First-principles data

When FeCoNi2B4 (No. 25) (1/1 SL) is calculated with GGA-PBE (remark: doubtful), the volume is 8.0 Å3/atom.